First-principles data

amorphous Ta3N5, reaction Ta-N + CH3OH → Ta-OCH3 + H-N of one molecule with one Ta-N bond, at one 1.98 Å bond picked for a low transition state, with the attacked Ta bonded to 5 N, and the leaving N to 3 Ta at angles of 95° and 159° to the bond, at the transition state
functional: r²SCAN+rVV10
remark: a learned potential made the glass; other bonds change too; the attacked bond doesn't fully break
Bader effective charge of the Ta being attacked: 2.53 e
Bader charge q(N) of the leaving atom: -1.60 e
net Bader charge on the reacting molecule's O: -1.21 e
q_Bader(transferred H): 0.55 e

Ta2O5 glass, reaction Ta-O + HBr → Ta-Br + H-O of one molecule with one Ta-O bond, at one 1.9 Å bond picked as typical, with the attacked Ta bonded to 6 O, and the leaving O to 3 Ta at angles of 125° and 140° to the bond, before the molecule comes
functional: r²SCAN+rVV10
remark: a learned potential made the glass
Bader effective charge of the Ta being attacked: 2.97 e
Bader charge q(O) of the leaving atom: -1.21 e